Task: estimate the r2SCAN result for cubic Al₂LaCa (#225).
Answer: theoretical density 3.63 g/cm^3, energy above the lowest-energy combination of other phases 107 meV per atom, E_coh 3.60 eV atom⁻¹ and DOS at the Fermi level 0.65 per eV per atom

Q: What does HSE06 give for cubic TlNaCs₂F₆ (#225)?
A: The calculated smallest direct band-gap energy Eg,dir is 5.66 eV.

Task: estimate the r²SCAN+U result for hexagonal PdNiRb₂F₆ (#194).
Answer: ΔHf -2.40 eV atom⁻¹

Q: What does HSE06 give for rhombohedral TaMg₂LuO₆ (#146)?
A: The calculated smallest direct band-gap energy Eg,dir is 6.09 eV and the energy above the lowest-energy combination of other phases is 50 meV per atom.

Task: estimate the r2SCAN result for orthorhombic Zn₄Pd₄La₃ (#71).
Answer: theoretical density 8.14 g/cm^3, energy above the lowest-energy combination of other phases -11 meV per atom, E_coh 3.82 eV atom⁻¹ and DOS at the Fermi level 0.49 per eV per atom

Q: What does r²SCAN+rVV10 give for cubic InCrVZr (#216)?
A: The maximum atomic magnetic moment μ_max is 3.51 Bohr magnetons, the saturation magnetic polarisation Js is 0.00 T and the magnetic energy difference ΔE = E_other − EFM (lowest-energy other order) is -658 meV per magnetic atom.

Task: estimate the r²SCAN+rVV10 result for Fe2SeS3 (Pm).
Answer: net magnetization 0.00 μB/atom

Q: What does r²SCAN+rVV10 give for orthorhombic AuTe₂Br (#63)?
A: The ΔHf is -0.23 eV atom⁻¹.

Q: What does HSE06 give for rhombohedral Mn₂O₃ (#148)?
A: The calculated smallest direct band-gap energy Eg,dir is 2.22 eV.
In experiments on Mn2O3 (ζ, perovskite, P-1), the band gap is 0.45 eV (direct).

Task: estimate the HSE06 result for orthorhombic GaCa₃As₃ (#62).
Answer: calculated smallest direct band-gap energy Eg,dir 1.01 eV

Q: What does PBE give for cubic Ga₃Fe₉Ti₄ (#221)?
A: The net magnetization is 0.00 μB/atom.

Task: estimate the r2SCAN result for cubic Cr₄NiZnS₈ (#216).
Answer: atomic volume 17.5 Å^3/atom

Task: estimate the r²SCANh result for orthorhombic NiKCl₃ (#74).
Answer: ΔHf -1.64 eV atom⁻¹

Task: estimate the r2SCAN result for rhombohedral TlNaSe₂ (#166).
Answer: theoretical density 6.29 g/cm^3, energy above the lowest-energy combination of other phases 28 meV per atom and E_coh 2.71 eV atom⁻¹

Task: estimate the r²SCAN+U result for tetragonal Ti₃Ac₂O₉ (#123).
Answer: theoretical density 6.70 g/cm^3 and energy above the lowest-energy combination of other phases 21 meV per atom

Q: What does r2SCAN give for AlPO4 (Fddd)?
A: The ΔHf is -2.84 eV atom⁻¹.
As measured, AlPO4 (phase not stated) has a formation enthalpy of -1733 kJ/mol (298 K).

Task: estimate the r2SCAN result for Rb2RhF6 (P-3m1).
Answer: ΔHf -2.46 eV atom⁻¹

Q: What does r2SCAN give for tetragonal HfUN₂ (#141) (remark: the magnetic order is undecided)?
A: The net magnetization is 0.44 μB/atom.

Task: estimate the r²SCAN+rVV10 result for triclinic AsCl₂F (#2).
Answer: net magnetization 0.00 μB/atom

Q: What does r²SCAN+rVV10 give for orthorhombic InAgTe₂ (#28)?
A: The net magnetization is 0.00 μB/atom.

Q: What does r²SCAN+U give for K3TiCl2F4 (Pmna)?
A: The theoretical density is 2.58 g/cm^3.

Task: estimate the r²SCAN+U result for monoclinic TcWNa₂O₆ (#12).
Answer: ΔHf -2.11 eV atom⁻¹

Task: estimate the r²SCAN+rVV10 result for trigonal MnNa₂N₂ (#164).
Answer: maximum atomic magnetic moment μ_max 2.70 Bohr magnetons, saturation magnetic polarisation Js 0.41 T, modulus of the electron spin polarization P(EF) 22 % and magnetic energy difference ΔE = E_other − EFM (lowest-energy other order) 10.2 meV per magnetic atom

Task: estimate the r2SCAN result for CsBaLaWO6 (F-43m).
Answer: atomic volume 16.3 Å^3/atom